crystal	space group	case	method	remark	result
Gd3CuO6 (gadolinium copper oxide)	P-1, No. 2	(110) facet, 11.8 Å film	DFT-HSE06	doubtful: the cells may differ in a second way, such as a distortion that only some of them made, so their differences needn't come from the stated change	calculated band gap 2.0 eV
ZrPdGe (zirconium palladium germanide)	Cmc2_1, No. 36	-	DFT-PBEsol	-	calculated band gap 0.0 eV
orthorhombic perovskite CsPbCl3	-	aluminum incorporated on the lead sublattice, 25% Al	DFT-HSE06	-	calculated gap between the highest occupied and lowest unoccupied levels 0.000 eV
Ag2In2STe3	C2	As substituting for S, 1 in 4	DFT-HSE06	-	calculated largest gap near E_F 0.753 eV; calculated gap between the highest occupied and lowest unoccupied levels 0.000 eV
Cs2RbAg3As2 (cesium rubidium silver arsenide)	R-3m, No. 166	-	DFT-HSE06	-	ΔH_f -0.4 eV per atom
Mg3Y2Si3N8	Pm, No. 6	-	DFT-r2SCAN	-	calculated largest gap near E_F 1.575 eV; calculated gap between the highest occupied and lowest unoccupied levels 1.575 eV
ordered In0.25Ga0.75N	R3m, No. 160	neutral vacancy on the gallium sublattice (site 1 of 3), 32-atom cell	DFT (LDA)	doubtful: the moment doesn't fit the electron count, so bands are partly filled on this k-mesh	total spin moment per cell 2.744 μB; maximum spin magnetic moment on a single atom 0.627 μB
WMoSe2Te2	P-3m1	Nb substituting for W, 1 in 6	DFT-HSE06	doubtful: it includes the strain energy of another functional's geometry	substitution energy E_sub -1.3 eV
Ti3Ni3GeSi2	-	(10-10) surface slab, about 10 Å thick (on the ordered crystal's own axes), with Pb for the outermost Si	vdW-DF3-opt1	-	WF 4.0 eV
ScAuSi (scandium gold silicide)	P-6m2, No. 187	(11-20) facet, 4.2 Å film	DFT-r2SCAN	-	γ_surf 1.5 J/m²
Rb2TeBr4I2	I4/m	neutral I vacancy, 36-atom cell	DFT-r2SCAN	-	total spin moment per cell 1 μB; maximum spin magnetic moment on a single atom 0.347 μB
Pd8CuSi2 (palladium copper silicide)	Immm, No. 71	-	PET-MAD-S 1.6 (machine-learned potential)	-	ΔH_f -0.4 eV per atom
intermetallic MgTiCu4In2	P4/mmm, No. 123	platinum incorporated on the copper sublattice, 1 in 16	DFT-r2SCAN	-	lattice parameter along the a axis 4.449 angstrom; lattice parameter c 6.221 angstrom; average distance from the impurity site to the 14 nearest atoms 2.910 angstrom; change in average atomic volume 0.857 %
Zr3S4Te2	P3m1, No. 156	neutral vacancy on the sulfur sublattice (site 2 of 4), 36-atom cell	r2SCAN+D3(BJ)	-	average outward relaxation of the first-neighbor shell around the defect 0.040 angstrom; maximum atomic displacement in the host lattice 0.052 angstrom
CaLaPd2As2 (calcium lanthanum palladium arsenide)	P-3m1, No. 164	-	DFT-PBEsol	-	cell volume per atom 21 Å³ per atom
Sn3Ge7C2	Cm	Sb substituting for Sn (site 1 of 3), 1 in 9	DFT (LDA)	-	DOS within ~0.4 eV of E_F 0.194 states/eV per atom
intermetallic Au3Sn2 (010) surface	Fdd2, No. 43	10.4 Å film	DFT (LDA)	-	WF 4.6 eV
CuCr5Se8	I-4m2	Co substituting for Cr (4-fold site), 1 in 10	DFT-PBEsol	-	substitution energy E_sub 0.5 eV
Fe3B4 (iron boride)	Immm, No. 71	(010) facet, 7.4 Å film	DFT-r2SCAN	doubtful	WF 5.3 eV
Cs2Al2As2O9	P-1, No. 2	-	PBE0-1/3	-	calculated largest gap near E_F 7.527 eV; calculated gap between the highest occupied and lowest unoccupied levels 7.527 eV
intermetallic MgGa3	Pm-3m, No. 221	lead incorporated on the gallium sublattice, 1 in 24	PET-OMAD-S (machine-learned potential)	-	substitution energy E_sub 0.4 eV
NaTl2CrCl6	P-3m1	-	PBEsol+DMFT	-	largest long-lived d-shell local moment in the paramagnetic state 3.054 μB; maximum short-time (τ = 0) d-shell moment 3.214 μB
SnPt2STe4Se	Cm, No. 8	-	HSE03	-	DOS within ~0.4 eV of E_F 0.162 states/eV per atom
intermetallic TiNb2Cu	P4mm, No. 99	neutral titanium-on-niobium antisite (next to 4 Cu, 8 Nb and 2 Ti), 32-atom cell	DFT-PBEsol	-	DOS within ~0.4 eV of E_F 1.024 states/eV per atom